ZrTi3O8 (Pm), neutral O vacancy defect (site 3 of 8), 24-atom host supercell by PBEsol -> calculated largest eigenvalue gap in the neighborhood of the Fermi level 2.689 eV, calculated E_LUMO − E_HOMO 0.033 eV
rock-salt LiBr by AM05 -> calculated largest eigenvalue gap in the neighborhood of the Fermi level 4.962 eV, calculated E_LUMO − E_HOMO 4.962 eV; vs lab value: band gap 7.6 eV (rock salt, mostly low-temperature values)